## Ca6 Cu2 N4 O1 S1 (I4/mmm)
HISS results
remark: doubtful: it includes the strain energy of another functional's geometry
formation energy referenced to the P4/mmm phases of Ca3CuN2O and Ca3CuN2S: 49.10 meV/atom